Simulation summary

| Crystal | Symmetry | System | Theory | Remark | Result |
|---|---|---|---|---|---|
| BiSb3S3Te3 | Cm, no. 8 | freestanding sheet, number of layers: 1 | DFT (LDA) | doubtful | IP 5.4 eV |
| Co3Cu2 | C2/m, no. 12 | - | DFT-PBE | doubtful: it includes the strain energy of another functional's geometry | heat of formation 0.2 eV atom⁻¹ |
| Ti3Hf2C2N3 | R3m | - | PW91 | doubtful: it includes the strain energy of another functional's geometry | heat of formation -1.5 eV atom⁻¹ |
| 1T-NbSe2 | P-3m1, no. 164 | freestanding sheet, 2 layers thick | PBE+D3(BJ) | - | average nearest-neighbor distance 2.597 Å; geometric thickness (center to center of the outermost atoms) 9.521 Å; mean interlayer distance 6.132 Å |
| In2GaAl2Sb5 | Imm2, no. 44 | - | DFT-PBE | - | heat of formation -0.1 eV atom⁻¹ |
| Li3PS4(100) | I-42m, no. 121 | 11.1 Å slab | PBEsol0 | - | electron affinity (EA) 2.8 eV |
| SiGeC4N8 | P-43m, no. 215 | - | PET-OMAD-S (machine-learned potential) | - | Γ-point frequency of the computational cell's topmost phonon branch 2429 cm-1 |
| NiO | - | sheet | DFT-PBE | - | D(E) averaged from about 0.4 eV below to about 0.4 eV above EF 0.928 states/eV per atom; electron spin polarization in an energy window around EF -42.39 %; maximum atom-resolved spin moment 0.790 μ_B |
| ZnCd3TeSe3 | R3m | - | DFT-PBEsol | - | effective mass of electrons 0.06 m₀ |
| B2 PtAl | Pm-3m | neutral Al vacancy, 32-atom cell, Pt-rich | PET-OMAD-S (machine-learned potential) | - | defect formation energy -0.4 eV |
| Pt3GeSi | Cmcm, no. 63 | Sb_{Ge} center, 1/6 substitution | DFT-PBE | - | D(E) averaged from about 0.4 eV below to about 0.4 eV above EF 0.332 states/eV per atom |
| YSi2TaO8 | I-4, no. 82 | neutral Vac_{O} center (site 2 of 2), 24-atom simulation cell | DFT-PBEsol | - | calculated widest band gap in the vicinity of the Fermi level 1.671 eV; calculated electronic gap between occupied and empty levels 1.671 eV |
| Hf4S3Se5 | Cm, no. 8 | - | PBE+D3(BJ) | - | a-axis lattice constant 13.59 Å; lattice parameter b 3.673 Å; unit-cell parameter c 12.70 Å; theoretical density 7.143 g/cm3; average nearest-neighbor distance 2.580 Å; interaxial angle β in the conventional cell 117.9 deg |
| L12 TaCo3 | Pm-3m, no. 221 | - | DFT-r2SCAN | - | D(E) averaged from about 0.4 eV below to about 0.4 eV above EF 0.828 states/eV per atom |
| Ta3CN2(010) | Cm, no. 8 | 4.4 Å slab | DFT-PBEsol | - | D(E) averaged from about 0.2 eV below to about 0.2 eV above EF 0.826 states/eV per atom |
| Pb3C2Ge(11-20) | P3m1, no. 156 | 8.0 Å slab | DFT-PBE | - | electron affinity (EA) 4.1 eV |